Computed values

As vacancy near the interface of In0.5Ga0.5As strained in-plane to the InP(001) lattice, In0.5Ga0.5As side of interface 1, d = 6.6 Å, NN = 2 Ga + 2 In | HSE06 (remark: one site in one model; one charge is only metastable; the defect moves or rebonds away from this site; not converged with the cell's size; this method missed its lab check) | vertical transition level relative to the valence band maximum of In0.5Ga0.5As, q = -2 → -3: 1.23 eV | E(q = -3, geometry of q = -2) − E(q = -3, relaxed geometry): 0.26 eV | vertical transition level relative to the valence band maximum of In0.5Ga0.5As, q = -3 → -2: 0.75 eV | E(q = -2, geometry of q = -3) − E(q = -2, relaxed geometry): 0.22 eV | configuration-coordinate difference ΔQ between the -2 and -3 charge states: 5.8 amu^½ Å